Computed values

Task: estimate the SOGGA11 result for Sc2InAuO6 (P-1) (remark: doubtful: it includes the strain energy of another functional's geometry).
Answer: ΔE_mix vs. P-1 Sc3AuO6 and P-1 In3AuO6 3.554 meV atom⁻¹